DFT results

an O vacancy with 2 N in place of 2 O beside it near the interface of amorphous SiO2 on β-Ga2O3(-201), 1.0 Å into the β-Ga2O3 from interface 1; hybrid DFT (HSE06) (remark: one site in one model; involves a charge at which two N have bonded as N2 or its anion; the defect moves or rebonds away from this site); net spin moment (charge state +3) 1 μB; largest Hirshfeld spin of one atom, on N (charge state +3) 0.38 μB
Ti-for-Si substitution in the near-interface region of SiO<sub>2</sub> on polar-oriented 4H-SiC, 1.3 Å into the amorphous SiO2 from interface 2, the C face, (000-1), of 4H-SiC against SiO2, at a site bonded to 1 C + 3 O; hybrid DFT (HSE06) (remark: one site in one model); net spin moment (charge state -1) 1 μB; length of the Ti atom's shortest bond, to O (charge state -1) 1.818 Å; intrinsic atomic orbital (IAO) charge of the Ti atom (charge state -1) 1.28 e; largest Hirshfeld spin of one atom, on Ti (charge state -1) 0.75 μB
interstitial Y in 42% H a-SiC:H, net charge +3, mean of per-cell minimum-energy sites; DFT (r2SCAN) (remark: the glass is a bond-switching model); net spin moment 0.0 μB
single silicon vacancy near the boundary between SiO<sub>2</sub> and (110) Si<sub>0.75</sub>Ge<sub>0.25</sub> epitaxially strained to Si, 6.7 Å into Si<sub>0.75</sub>Ge<sub>0.25</sub> from interface no. 1, site having 2 Ge and 2 Si atoms as bonding partners; hybrid DFT (HSE06) (remark: one site in one model); net spin moment (charge state -3) 1 μB; shortest distance across the vacancy, Si-Ge (charge state -3) 3.04 Å; largest Hirshfeld spin of one atom, on Si (charge state -3) 0.17 μB
a Ga vacancy near the interface of SiO2 on the polar faces of Al0.25Ga0.75N, 3.2 Å into the Al0.25Ga0.75N from interface 1, the metal face, (0001), of Al0.25Ga0.75N against SiO2, at a site bonded to 4 N; hybrid DFT (HSE06) (remark: one site in one model); net spin moment (charge state -2) 1 μB; shortest distance across the vacancy, N-N (charge state -2) 3.48 Å; largest Hirshfeld spin of one atom, on N (charge state -2) 0.79 μB
interstitial Mo atom in amorphous hydrogenated silicon nitride, a-SiN:H, containing 20 at.% H, net charge 0, mean of per-cell minimum-energy sites; DFT (r2SCAN) (remark: the glass is a bond-switching model); net spin moment 1 μB
Si on Ga's site with added H near the interface of Al2O3 on GaN(0001), 3.5 Å into the GaN from its (0001) gallium-face interface with Al<sub>2</sub>O<sub>3</sub> (interface 1); hybrid DFT (HSE06) (remark: one site in one model; the passivant doesn't stay bonded at the defect); net spin moment (charge state +1) 1 μB; largest Hirshfeld spin of one atom, on Ga (charge state +1) 0.30 μB
single C atom on free-standing 1L h-BN with a four-atom vacancy of one B plus its three first neighbours, at the landing position; rev-vdW-DF2 on r2SCAN+rVV10 geometries (remark: bonds of the sheet break open); net spin moment 2 μB
Si dangling bond backed by N_2O, with added Br, in the interface region of Si<sub>4</sub>O<sub>5</sub>N<sub>2</sub> on a Si(001) substrate, 4.1 Å deep in a-Si<sub>4</sub>O<sub>5</sub>N<sub>2</sub>, measured from interface 1; hybrid DFT (HSE06) (remark: one site in one model); net spin moment (charge state 0) 0.00 μB; length of the Br atom's shortest bond, to Si (charge state 0) 2.263 Å; intrinsic atomic orbital (IAO) charge of the Br atom (charge state 0) -0.23 e
one Br atom on free-standing graphene with a six-atom hole (one ring) whose 6 rim atoms each carry one H, activated complex for permeation; RPBE-D3(0) on r2SCAN+rVV10 geometries (remark: the spin state depends on the k-mesh); net spin moment 0.80 μB
Ta_W defect in freestanding single-layer 2H-WS<sub>2</sub> at +2% biaxial strain; hybrid DFT (HSE06) (remark: such sites, shapes and spins missed their lab check); net spin moment (charge +1) 0.0 μB; distance from the Ta atom to its nearest neighbour, S (charge +1) 2.45 Å; Bader charge of the Ta atom (charge +1) 1.90 e; net spin moment (charge 0) 1 μB; distance from the Ta atom to its nearest neighbour, S (charge 0) 2.46 Å; Bader charge of the Ta atom (charge 0) 1.89 e
oxygen vacancy near the a-La<sub>2</sub>O<sub>3</sub>/a-HfO<sub>2</sub> interface, a-HfO<sub>2</sub> side, 1.2 Å from interface 2, local coordination 3 Hf + 1 La; hybrid DFT (HSE06) (remark: one site in one model); net spin moment (charge state 0) 0.00 μB; shortest distance across the vacancy, Hf-Hf (charge state 0) 3.10 Å
S-decorated O vacancy near the interface of amorphous La<sub>2</sub>O<sub>3</sub> on amorphous SiO<sub>2</sub>, 1.8 Å deep in a-La<sub>2</sub>O<sub>3</sub>, measured from interface 1; hybrid DFT (HSE06) (remark: one site in one model; the defect moves or rebonds away from this site; its depth differs with its charge); net spin moment (charge state +4) 0.00 μB; length of the S atom's shortest bond, to O (charge state +4) 1.590 Å; intrinsic atomic orbital (IAO) charge of the S atom (charge state +4) 0.80 e
in-layer Ni interstitial defect in free-standing ML 1T-SnS<sub>2</sub>; hybrid DFT (HSE06) (remark: the same atoms are lower as another defect; such sites, shapes and spins missed their lab check); net spin moment (charge +2) 2 μB; Bader charge of the Ni atom (charge +2) 0.87 e
Ta_Hf point defect close to the interface of amorphous HfO<sub>2</sub> on amorphous SiO<sub>2</sub>, at a depth of 0.1 Å in amorphous HfO<sub>2</sub> from interface 2, 7-fold coordinated by O; hybrid DFT (HSE06) (remark: one site in one model); net spin moment (charge state -2) 1 μB; length of the Ta atom's shortest bond, to O (charge state -2) 2.027 Å; intrinsic atomic orbital (IAO) charge of the Ta atom (charge state -2) 1.44 e; largest Hirshfeld spin of one atom, on Ta (charge state -2) 0.75 μB
interstitial H near the interface of Si3N4 on the polar faces of GaN, 4.7 Å into the amorphous Si3N4 from interface 2, the N face, (000-1), of GaN against Si3N4, bonded to 1 N at charge +1, bonded to 1 Si at charge -1; hybrid DFT (HSE06) (remark: one site in one model); net spin moment (charge state +1) 0.00 μB; length of the H atom's shortest bond, to N (charge state +1) 0.999 Å; intrinsic atomic orbital (IAO) charge of the H atom (charge state +1) 0.29 e